According to transition-state theory on r2SCAN+rVV10, the reaction O-H* + BCl3 → O-BCl2* + HCl (first ligand exchange) on Si(100)-2×1 slab with one OH on every dimer atom on one side of the row and one H on every dimer atom on the other (slab area 1.18 nm² per cell) (remark: this method missed its lab check on barriers) has a log10 surface reaction rate constant (s⁻¹, from the adsorbed state, 400 °C) of 6.4.

At the rev-vdW-DF2 level, the reaction Ru(C6H6)(chd)* + O* → Ru(C6H6)* + cyclo[CH(O)CH2CH2CHCHCH]* on Ru(0001) precovered with 7.5 O per nm² (1.59 nm² cell, chd: 1,3-cyclohexadiene) (remark: this method missed its lab check on clean surfaces' barriers; only an estimate, as no saddle converged) shows an E_a relative to separately adsorbed reactants of 4.61 eV.

At the rev-vdW-DF2 level, an interstitial oxygen impurity just beneath the (111) face of iridium (weakest-bound of 3 O_ads per cell (5.2 nm⁻²) taken to its lowest-energy O_sub site ≤ 2.15 Å deep, the rest remaining O_ads) shows a largest atomic displacement in the host lattice caused by all the cell's oxygen atoms together of 0.55 Å and an E_strain of the host lattice (whole cell, due to all O atoms) of 2.44 eV.

According to rev-vdW-DF2, CH3CH2CH2* → CH3CH2CH* + H* on Rh(211) (remark: this method missed its lab check) has a barrier height from the adsorbed reactant to the transition state of 0.31 eV.

At the ωB97M-V//ωB97X-D3(BJ) level, the gas-phase dissociation BH(OMe)⁺ → B(OMe)⁺ + H (remark: not checked against measurements) shows a ΔE_diss(0 K) of 5.07 eV.

According to r2SCAN with half a core hole, an O atom (of a hydroxyl; neighbours Zn at 1.95 Å (which has 4 O), Zn at 2.07 Å (4 O), In at 2.35 Å (6 O); H at 0.969 Å; 0.97 Å from the defect) at interstitial H (charge +1; as a hydroxyl; nearest metals Zn at 2.4 Å, Zn at 2.5 Å, In at 2.7 Å, Ga at 3.5 Å and In at 3.6 Å) in low-density amorphous InGaZnO4 (5.24 g/cm³) (1 eV broadening, energies calibrated against the measured ZnO peak) (remark: such values missed their lab check; a learned potential made the glass) has an oxygen K-edge photoabsorption onset (defined by σ reaching 0.25 Mb) of 534.12 eV, a center of gravity of the O K-edge absorption from 528 to 548 eV of 539.95 eV, a position of the 1st of 3 absorption peaks at the O K edge of 538.4 eV, a position of the 2nd of 3 oxygen K-edge absorption peaks of 543.4 eV and an O K-edge absorption peak energy (3rd of 3 peaks) of 546.8 eV.

According to DD-r2SCAN, W at the Si position in 4H-SiC (minimum-energy configuration at every charge state) (remark: not checked against measurements) has a (+/2+) level relative to the valence band maximum of 1.12 eV, a pressure coefficient of the energy separation from the VBM up to the (+2/+1) level of 6 meV/GPa and a rate of change with pressure of E_C − E_T for the (+2/+1) level of -3 meV/GPa.

At the LDA level, perovskite LaScO3 ((111) film at 0% biaxial strain, space group P21/c) (remark: not checked against measurements; functionals give different space groups) shows a strain energy relative to the unstrained cell of 3.4 meV per formula unit and an average in-plane stress (tensile positive) of 1.1 GPa.

At the r2SCAN-D4/SMD//B3LYP-D4 level, the aqueous cleavage of the Ga-Sb bond of Ga(OH)2(H2O)-SbH2 (a cluster model of GaSb) by H3PO4 (3 further explicit waters, etchant at 1 mol/L, a path on which the metal first binds the new group) (remark: this method missed its lab check; the metal has fewer neighbors than in many solids, so may react far more easily than its film; the metal may hold too few waters; ωB97M-V's barriers on metals are below measured ones) shows a largest free energy barrier at 25 °C measured from the reactants or any preceding minimum of 78.8 kJ mol⁻¹ and a common logarithm of the transition-state theory (TST) rate per bond per second in 1 molar etchant at 25 °C of -1.0.

According to r2SCAN-D4//ωB97X-D3(BJ), the gas-phase reaction e + GeH(NH2)3 → NH2⁺ + GeH(NH2)2 + 2e (remark: not checked against measurements) has a thermochemical threshold at 0 K of 14.50 eV.

At the B2GP-PLYP-D3(BJ)//ωB97X-D3(BJ) level, the gas-phase dissociative electron attachment e⁻ + InMe(NEtMe) → InMe + NEtMe⁻ (remark: not checked against measurements) shows a thermochemical threshold at 0 K of 0.50 eV.

At the ωB97X-D3(BJ) level, gaseous GeO2⁻ (doublet, anion of: germanium dioxide) shows a stockholder (Hirshfeld) charge on Ge of 0.15 e, a net charge on each O atom from Hirshfeld population analysis of -0.57 e, a Hirshfeld spin population ρ_spin(Ge) of 0.49 and an unpaired spin population on each oxygen from Hirshfeld analysis of 0.25.

According to PBEsol ΔSCF on r2SCAN+rVV10 geometries, an O atom (in C8H11O2Si; bonded to C and Si) of the adsorbed product of the step O-H* + SiPh(OMe)3 → O-SiPh(OMe)2* + MeOH on a-SiO2 with OH coverage of 4.1 nm⁻² (coverage 0.69 × 10¹⁴ cm⁻²) (remark: not checked against measurements; one small patch, and a learned potential made the glass; the surface is metastable, as it has a lower form; the product may have lower forms) has a core-level O 1s binding-energy shift (relative to O bonded to C and Si in gaseous SiPh(OMe)3) of 0.28 eV.

According to RPBE on r2SCAN geometries, vacancy-assisted Mo migration in ZrB2 (No. 191) (substitutional on the Zr site, paired with V_Zr) has a local magnetic moment on Mo in the transition state of 0.86 μ_B.

At the r²SCAN level, an ordered alloy formed by replacing 1 out of every 4 Al atoms with B in AlN (No. 186) (wurtzite-type, uncharged Al3BN4 cell in space group P3m1 with full (0001) monolayers of B, [0001] tensile loading with all other stresses relaxed to zero) shows a volume change at 1% tensile strain of 0.6 %, a volume change at 2.5% tensile strain of 1.6 %, a volume change at 5% tensile strain of 3.4 %, a volume change at 7.5% tensile strain of 5.3 %, a volume change at 10% tensile strain of 7.4 % and a volume change at 12.5% tensile strain of 9.6 %.

According to RPBE//r2SCAN+rVV10, the etch step *MoOF + *F → MoOF2(g) (the Mo is an adatom, and takes F from the terrace) on Mo(110) with 8.0 F per nm² on its terrace (1.12 nm² cell) (remark: not checked against measurements) has a ΔE_reaction (product adsorbed, most stable form found) of 0.13 eV.

According to optB88-vdW//rev-vdW-DF2, the decomposition of chemisorbed or physisorbed C2H2 to surface-bound CHC and H on Al/Ni-terminated NiAl(110) (remark: not checked against measurements) has a reaction energy with each species adsorbed separately of 0.51 eV.

According to PBEsol, polar orthorhombic (Pca21) Hf0.5Zr0.5O2 with Ga on 6.25% of the cation sites and compensating vacancies on 1.56% of the O sites ((001) film at -3% biaxial strain, one quasi-random Hf15Zr15Ga2O63 cell, uniform polarization reversal through the tetragonal structure) (remark: the same calculation in r2SCAN+rVV10 missed its lab check; real films switch at far lower fields) has an intrinsic coercive field from the maximum slope of the switching path, forward of 10.3 MV/cm and an intrinsic E_c from the steepest slope of the path (backward) of 9.2 MV/cm.

According to rev-vdW-DF2//r2SCAN+rVV10, the reaction Ru(dmbd)(CO)3 → Ru(dmbd)(CO)2* + CO* (Ru(dmbd)(CO)3 = tricarbonyl(2,3-dimethylbutadiene)ruthenium) at a full inhibitor layer of acetylacetone (enol) (bound by Hacac → C5H7O2* + ½ H2; 2.7 per nm²) on clean copper (111) surface (simulation cell cross-section 1.48 nm²) (remark: not checked against measurements; the inhibitors move aside, over an unknown barrier) has a transition-state energy relative to the separated reactants of 0.92 eV, an activation barrier relative to the adsorbed state of 1.38 eV and a ΔE_r for forming the adsorbed products from the non-interacting reactants of 0.83 eV.

According to r2SCAN on HSE06 geometries, Mg at the Ga position in wurtzite GaN (charge 0, spin 1/2, about C1 symmetry, nucleus: Ga with 4 N at 1.91 to 1.96 Å, 3.8 Å from the atom with the most spin, mean of 2 alike) (remark: may not be the lowest state of this charge; the cell is far too small for this state) has a nuclear quadrupole coupling constant (NQCC) of gallium-69 of -11.1 MHz and a Voronoi spin population of the atom of 0.000 electrons.

At the PW6B95-D3(BJ)//ωB97X-D3(BJ) level, the metathesis reaction Ga(CH3)3 + SiH2Cl2 → Ga(CH3)2Cl + SiH2ClCH3 in the gas phase (remark: not checked against measurements) shows a ΔH‡ (298 K, singlet path, vs. separated reactants) of 83.7 kJ mol⁻¹.

At the r2SCAN+rVV10 level, the reaction Si-O + HF → Si-F + H-O of one molecule with one Si-O bond in amorphous phase of Al2SiO5 (at one 1.72 Å bond picked for a low transition state, with the attacked Si bonded to 5 O, and the leaving O to 1 Si and 2 Al at angles of 98° and 132° to the bond, in the product) (remark: a learned potential made the glass; the molecule splits at another bond first) shows a separation between the Si under attack and the departing O of 2.60 Å, a separation between the Si under attack and the incoming molecule's F of 1.64 Å, an internuclear distance r from the transferred H to the F of the attacking molecule of 2.02 Å and a leaving O–transferred H separation of 1.00 Å.

At the PBEsol (partly with r2SCAN force constants) + T-matrix and Boltzmann transport level, interstitial Cu in zinc-blende InP (F-43m) (charge +1, no free-carrier scattering, 1e20 defects/cm³) (remark: the same calculation in r2SCAN missed its lab check on dopants that give free carriers; the defect's scattering is probably a little low; rough, as an atom is too loosely held to be harmonic) shows a κ_L (300 K, boundary MFP 20 nm) of 3.61 W/(m K), a κ_L (300 K, boundary MFP 100 nm) of 7.55 W/(m K) and a κ_L (300 K, boundary MFP 1000 nm) of 13.6 W/(m K).

According to HISS, O vacancy in the vicinity of the a-In3GaZn2O8/a-HfO2 interface (2.9 Å deep in the a-In3GaZn2O8 layer measured from interface 1, bonded to 2 Ga and 2 In) (remark: one site in one model; the glass itself may hold the carrier; includes a wider rearrangement of the stack; not converged with the cell's size; a lower structure may be missing; the same calculation in HSE06 missed its lab check) has an E_t − E_v (+2/0), a-In3GaZn2O8 of 3.14 eV.

At the r2SCAN+rVV10 level, the reaction B-C + H2 → B-H + H-C of one molecule with one B-C bond in non-crystalline SiBCN with 8 atom % H (represented by Si28B24N54C8H10) (at one 1.72 Å bond picked for a low transition state, with the attacked B bonded to 1 N and 2 C, and the leaving C to 4 B at angles of 87°, 109° and 119° to the bond, with the molecule beside it, before it reacts) (remark: the glass is a bond-switching model) shows a separation between the B under attack and the departing C of 1.72 Å, an internuclear distance r between the target boron and the molecule's hydrogen atom that attacks it of 4.62 Å, a distance d(H–H) between the molecule's attacking atom and the atom being transferred of 0.75 Å and a leaving C–transferred H separation of 5.83 Å.

According to PBEsol, an open-type step running in the [11-2] direction on the (111) facet with nitrogen termination of TiN (No. 225) (step of single-layer height, not reconstructed, (375) vicinal model, terrace width = 7.4 Å, energetically preferred edge termination (PBEsol, midpoint chemical potentials), lowest edge coordination number 3 at N, step excess ΔN_N = −1 per period with respect to bulk and terraces) (remark: such dipoles came out smaller than the few measured ones) has a dipole moment per step-edge period μ_step (positive for a work function decrease) of 2.401 D.

According to r2SCAN+rVV10, Sb on Ge's site in alpha-GeTe (R3m) has an antimony Bader net charge at a total defect charge of +1 of 0.53 e.

According to optB88-vdW//rev-vdW-DF2, the elementary step SiClF3* → SiF3* + Cl* on the Si-terminated (011) surface of IrSi (axes b < a < c) (remark: not checked against measurements) has a reaction energy with each species adsorbed separately of -1.42 eV.

At the LAK level, Li2Ni12P7 (P-6) (r2SCAN structure) shows a G/A (ballistic) across (0001) of 0.540 ×10¹⁵ S/m², a G/A (ballistic) across (10-10) of 0.332 ×10¹⁵ S/m², a G/A (ballistic) across (11-20) of 0.332 ×10¹⁵ S/m² and a G/A (ballistic) across (10-11) of 0.505 ×10¹⁵ S/m².

According to rev-vdW-DF2, WHO2Cl adsorbed on the W(110) surface (remark: some starts fell apart, so it may be short-lived) has a net QTAIM charge on the adsorbate of -1.62 e, a ΔWF on adsorption, 1.14 nm² per adsorbate of 0.06 eV and a highest harmonic vibrational frequency of the adsorbate of 1353 1/cm.

According to ωB97M-V//ωB97X-D3(BJ), gaseous V(NMe2)2 (name: bis(dimethylamido)vanadium) has a ground-state multiplicity of 4.

According to PBE0-D3(BJ)//ωB97X-D3(BJ), the gas-phase protolysis Ru(dmpd)2 + HCl → Ru(dmpd)Cl + Hdmpd (Hdmpd: 2,4-dimethyl-1,3-pentadiene, dmpd: 2,4-dimethylpentadienyl) (remark: the same calculation in ωB97M-V missed its lab check on transition metals' reaction enthalpies) has an enthalpy of reaction at 298 K of 73.5 kJ mol⁻¹.